## reconstructed F-terminated a-Al2O3 surface, one impact of a neutral 25 eV Ar atom, incidence normal to the surface, impact site 0.1 Å from the uppermost Al atom, passing 0.84 Å from F sitting 1.3 Å above the top and 0.10 Å from Al sitting at the top, target at 0 K
r²SCAN molecular dynamics results
remark: one trajectory, not a mean; a learned potential made the glass
kinetic energy of the atoms that stay (at the run's end, after 238 fs): 7.72 eV
gain in potential energy (at the run's end, after 238 fs): 10.81 eV
energy carried off by the damping that stands for the surrounding solid (at the run's end, after 238 fs): 5.40 eV